formula; space group; functional; result
InGa2AlP4; Pm; r²SCAN; volume per atom 22 Å³ per atom
Ti2In2N; R-3m; HSE06; lowest optical phonon frequency at Γ (imaginary shown as negative) 56.31 cm^-1